Computed values

With AFQMC on cohesion (with the RPA's size correction), we obtain for Cl6 Li1 Rb2 Sb1 (space group Fm-3m, #225) an atomisation energy per atom calculated with AFQMC of 3.173 eV atom⁻¹ and a fraction of the cohesive energy due to electron correlation of 36 %. Calculations on Ba1 Cd2 P2 (space group P-3m1, #164) with AFQMC on cohesion (with the RPA's size correction) yield an atomisation energy per atom calculated with AFQMC of 2.952 eV atom⁻¹ and a fraction of the cohesive energy due to electron correlation of 50 %.